Computed values

NbAlN (P4/nmm)
functional: HSE06
remark: without LO-TO splitting
ω_max(Γ): 540 1/cm

CsTlMg2Sb2 (P-3m1)
functional: r2SCAN
remark: without LO-TO splitting
ω_max(Γ): 198 1/cm